Computed values

orthorhombic TaAlMg2N4 (Pmn2_1), n-type conduction; r2SCAN + SOC; Seebeck coefficient at 900 K (doping 1e+18 per cm³): -675 μV/K; Seebeck coefficient at 900 K (doping 1e+19 per cm³): -477 μV/K; Seebeck coefficient at 900 K (doping 1e+20 per cm³): -286 μV/K; Seebeck coefficient at 900 K (doping 1e+21 per cm³): -127 μV/K
orthorhombic Ga2GeO4 (Ama2), hole carriers; HSE06 + SOC; Seebeck coefficient at 900 K (doping 1e+18 per cm³): 810 μV/K; Seebeck coefficient at 900 K (doping 1e+19 per cm³): 611 μV/K; Seebeck coefficient at 900 K (doping 1e+20 per cm³): 413 μV/K; Seebeck coefficient at 900 K (doping 1e+21 per cm³): 216 μV/K
AgP2 (P21/c), electrons; HSE06 + SOC; Seebeck coefficient at 900 K (doping 1e+18 per cm³): -653 μV/K; Seebeck coefficient at 900 K (doping 1e+19 per cm³): -458 μV/K; Seebeck coefficient at 900 K (doping 1e+20 per cm³): -276 μV/K; Seebeck coefficient at 900 K (doping 1e+21 per cm³): -146 μV/K
cubic GaLiSi (F-43m), n-type conduction; HSE06 + SOC; Seebeck coefficient at 900 K (doping 1e+18 per cm³): 39 μV/K; Seebeck coefficient at 900 K (doping 1e+19 per cm³): -306 μV/K; Seebeck coefficient at 900 K (doping 1e+20 per cm³): -250 μV/K; Seebeck coefficient at 900 K (doping 1e+21 per cm³): -122 μV/K